DFT results

When 4H-SiC grown at T = 1500 °C with anion share 1 and doped with Al to 10^17.8 cm^-3 is calculated with our DFT code (r²SCAN) (remark: in holes, at the solubility limit), the log10 of the doping limit per cm³ is 19.29. When WSe2 with 30% WS2, doped with 10^19.2 cm⁻³ Nb, grown at 650 °C with anion share 0.7 is calculated with HSE06 defect energies with mass action (remark: in holes, at the solubility limit), the log10 of the doping limit per cm³ is 20.51. When SnSe, doped with 10^19.6 cm⁻³ Na, grown at 700 °C with anion share 1 is calculated with our DFT code (r²SCAN) (remark: in holes, at the solubility limit), the log10 of the doping limit per cm³ is 20.68. We ran VASP (PBEsol with hybrid band edges) on WSe2 with Nb impurities at 10^19.6 cm⁻³, grown at 740 °C under conditions corresponding to 0.7 on a scale from anion-poor (0) to anion-rich (1) (remark: in holes, at the solubility limit) and found that its log10 of the doping limit per cm³ is 20.51.